Tl2BaTe2 (space group P-3m1) by r2SCAN+rVV10 => ρ_calc 6.64 g/cc, energy relative to competing phases 50 meV/atom, cohesive energy of the solid 3.39 eV atom⁻¹
Mn2SiO4 (space group Pnma) by r2SCAN+U => ρ_calc 4.12 g/cc, energy relative to competing phases -30 meV/atom [lab value: density = 4.1545 g/cm³ (olivine, 298 K, X-ray diffraction)]
NaSi (space group C2/c) by HSE06 => theoretical VBM–CBM gap 1.6 eV
La3ZnO6 (space group Cmc2_1) by r²SCAN => formation energy -3.0 eV atom⁻¹
GaZr3N2 (space group P6_3/mmc) by r²SCAN => bulk modulus 181 GPa
CaCd2P2 (space group P-3m1) by AFQMC on cohesion (with the RPA's size correction) => auxiliary-field QMC cohesive energy E_coh 2.83 eV atom⁻¹, correlation fraction of the cohesive energy (E_coh^corr/E_coh) 48.2 %
TiGeSi (space group Fdd2) by PBEsol => rigidity modulus 107 GPa, Young's modulus E 256 GPa
CaGeTe2 (space group Pm) by r2SCAN+rVV10 => rigidity modulus 19 GPa, Young's modulus E 49 GPa
V2S3 (space group P21/m) by r²SCAN => mean atomic volume 17 Å3/atom
Sr5Ag2O8 (space group I4/mmm) by HSE06 => theoretical VBM–CBM gap 2.3 eV
BaZnO2 (space group P3_121) by r2SCAN+rVV10 => ρ_calc 5.88 g/cc, energy relative to competing phases 7 meV/atom, cohesive energy of the solid 4.71 eV atom⁻¹
Rb2Au5In3 (space group C2/m), (210) surface by r²SCAN => surface energy 0.5 J/m²
LaO(O2) (space group Cmcm) by r²SCAN => theoretical VBM–CBM gap 0.8 eV
LiMgAs (space group P4/nmm) by r2SCAN+rVV10 => theoretical VBM–CBM gap 1.7 eV
Cs2PdAs2 (space group Cmcm) by HSE06 => theoretical E_g^dir 1.79 eV, theoretical fundamental gap including spin–orbit effects 1.41 eV
Cs2VF5 (space group Pnma) by r2SCAN+U => ρ_calc 4.57 g/cc, energy relative to competing phases 6 meV/atom
Mg3HfNi8 (space group R3m) by PBEsol+DMFT at 600 K with a fixed double counting, paramagnetic => DMFT spectral gap in the paramagnetic state 0.0 eV, DFT+DMFT mass enhancement factor 1.43, DMFT electronic specific heat coefficient per formula unit 31.4 mJ/(mol K²), maximum root-mean-square z component of the instantaneous local moment in DMFT 0.99 μ_B, largest persistent on-site moment along one axis in the paramagnetic DMFT solution 0.11 μ_B
LiPtBi (space group F-43m) by r²SCAN => rigidity modulus 19 GPa, Young's modulus E 52 GPa
Ba2VO4 (space group P21/c) by HSE06 => theoretical E_g^dir 2.61 eV
La2MnSb4 (space group P-4m2), double counting: fixed, kelvin: 600 by r2SCAN+DMFT at 600 K with a fixed double counting => smaller of the magnetic-ion shares of the valence and conduction band edge states in DMFT, taken as 0 when no gap exists or a wide band sets it 0.00 %
C15 CaPt2 by r²SCAN => total magnetic moment per atom 0.0 μB per atom
LaNbGe3 (space group P6_3/mmc) by r²SCAN => bulk modulus 109 GPa
MnCo2Al4 (space group I4/mmm) by r²SCAN => theoretical VBM–CBM gap 0.0 eV
Ag3NiF6 (space group P2_1/c) by r2SCAN+U => E(lowest collinear) − E(spin spiral) 0.0 meV per magnetic atom, share of the cost of twisting the spins removed by exchange frustration 10 %, spin-spiral turn angle between the closest neighbors that turn, measured from collinear alignment 0.00 deg, magnitude of the spin-spiral wave vector q 0 ° per nm
CsTa(PO4)2 (space group P-3m1) by r²SCAN => mean atomic volume 17 Å3/atom
Ti3ON3 (space group Cmcm) by r²SCAN => formation energy -2.0 eV atom⁻¹
Ni5GeAs (space group P4/mmm) by r²SCAN => theoretical VBM–CBM gap 0.0 eV
Tb3Te4 (space group Pbam) by r²SCAN => ρ_calc 6.81 g/cc, energy relative to competing phases 23 meV/atom, Fermi-level density of states 0.25 per eV per atom
MgHgTe2 (space group P-4m2) by AFQMC on cohesion (against r2SCAN+rVV10) => cohesive energy correction ΔE_coh from AFQMC -0.10 eV atom⁻¹
Mn13Fe2 (space group P-1) by r²SCAN => bulk modulus 84 GPa
Fe7O8 (space group P-1) by r2SCAN+U, by a search for non-collinear orders => net magnetic moment (non-collinear calculation) 0.00 μB per formula unit
NaCrF4 (space group P2_1/c) by r2SCAN+U => ρ_calc 3.37 g/cc, energy relative to competing phases -8 meV/atom